{"compound": "KTaO3", "space_group": "C2/m", "system": "Ti substituting for Ta (5-fold site), 12.5% Ti", "method": "LDA", "net μ_spin per cell [Bohr magnetons]": 0.995, "largest local magnetic moment (spin contribution) [Bohr magnetons]": 0.210}